formula & symmetry & system & functional & theoretical maximum bandgap in the neighbourhood of the Fermi energy [eV] & theoretical energy separation between the highest filled and lowest empty states [eV] & observed \\
\hline
Sr4As2O & I4/mmm & Ba substituting for Sr (10-fold site), 1 in 20 & DFT-HSE06 & 1.800 & 1.800 & - \\
La₄MgOS₆ & P6₃mc, hexagonal & neutral S vacancy (V_S) (5-fold site), 24 atoms per supercell & PBE+D3 & 1.355 & 0.850 & - \\
ZrO2 & P42/nmc & - & DFT-PBE & 4.072 & 4.072 & band gap 5.8 eV (tetragonal) \\
Cd₃SSeTe & P3m1, trigonal & neutral S vacancy (V_S), 24 atoms per supercell & DFT-HSE06 & 1.042 & 1.042 & - \\